Formula	Symmetry	Case	Theory	Remark	Result
thiogallate-type cadmium aluminum sulfide	-	-	r2SCAN+rVV10	-	modulus of rigidity 23 GPa; elastic modulus 60 GPa
Sr$_{2}$AgHgCdV$_{3}$O$_{12}$	Ibca	-	r2SCAN meta-GGA	-	mean atomic volume 14 Å3/atom
KHg$_{2}$NbMo$_{2}$Te$_{2}$Se$_{4}$	Cmcm	-	HSE06 hybrid DFT	-	calculated bandgap energy 1.0 eV
Sr3Mg2CdZn3Sb6	P3m1	-	r2SCAN meta-GGA	-	formation energy from the elements -0.7 eV/atom
spinel LiTi2O4	Fd-3m	double counting: following, bands: r2scan, kelvin: 600, wavelength: 5000	r2SCAN+DMFT at 600 K with no U on the anions	-	PM-phase bandgap E$_{g}$ in the DMFT calculation of optical spectra 0.0 eV; DMFT reflectance at 5000 nm 89 %; optical absorption coefficient α at λ = 5000 nm (DMFT) 20.2 per μm; ∫σ$_{DMFT}$(ω)dω/∫σ$_{band}$(ω)dω for ħω below 0.5 eV 79 %; α$_{sol}$ (flat surface, DMFT) 79 %; visible light transmittance of a 10 nm metal film (DMFT) 95 %
TlBiS$_{4}$	Pcca	temperature: 900, bands: hse06, carriers: electrons, doping: 19	phonons at Γ and the response to a field (r2SCAN+rVV10)	-	static dielectric constant used in AMSET 39.6; effective polar-mode energy E$_{po}$ 20 meV
yttrium palladium borocarbide (YPd$_{2}$B$_{2}$C)	I4/mmm	-	r2SCAN meta-GGA	-	formation energy from the elements -0.6 eV/atom
Ga$_{4}$SnTe$_{9}$	P4	-	r2SCAN+rVV10	-	mean atomic volume 32 Å3/atom
CaIn$_{5}$Pb$_{2}$	P4/mmm	-	r2SCAN meta-GGA	-	density ρ 7.75 g cm⁻³; energy relative to competing phases 54 meV per atom; cohesion energy 2.63 eV/atom; DOS at E$_{F}$ 0.47 per eV per atom
Ca$_{2}$Ta$_{2}$O$_{6}$F	Fd$\bar{3}$m	-	r2SCAN+rVV10	-	magnetic moment per atom 0.1 μB/atom
OsZn$_{5}$	Immm	-	DFT (PBEsol)	-	magnetic moment per atom 0.0 μB/atom
GaAlO$_{3}$ (112)	Pna2$_{1}$	-	r2SCAN meta-GGA	may be polar	specific surface energy 1.6 J/m²
Pt5Si3	C2/m	-	r2SCAN meta-GGA	-	magnetic moment per atom 0.0 μB/atom
TlGe$_{2}$PTe$_{4}$	Cmmm	-	r2SCAN meta-GGA	-	density ρ 6.66 g cm⁻³; cohesion energy 2.76 eV/atom
Na$_{2}$AgAuSe$_{2}$	C2/m	-	r2SCAN meta-GGA	-	magnetic moment per atom 0.0 μB/atom
Ca2Ta2O7	P21	-	HSE06 hybrid DFT	-	calculated bandgap energy 4.9 eV